First-principles data

| compound | space group | case | method | remark | stable q (core site, EF − EV = Eg/2) [e] | thermodynamically stable defect charge state in bulk, midgap Fermi level [e] | Fermi level above the bulk VBM at which the defect at the core changes between charge states +1 and 0 [eV] | Fermi level above the bulk VBM at which the defect at the core changes between charge states 0 and -1 [eV] | Fermi level above the bulk VBM at which the defect in the bulk changes between charge states +1 and 0 [eV] | Fermi level above the bulk VBM at which the defect in the bulk changes between charge states 0 and -1 [eV] |
|---|---|---|---|---|---|---|---|---|---|---|
| Si | Fd-3m | rhodium replacing silicon at the Frank partial dislocation bordering an inserted extra plane, Burgers vector 1/3⟨111⟩, line along ⟨110⟩, fault plane (111), core structure: 5/7 ring, with every atom fourfold, one defect per 15.4 Å of line | HSE06 on r2SCAN geometries | not checked against measurements | 0.00 | 1 | 0.38 | 0.77 | 0.59 | 0.88 |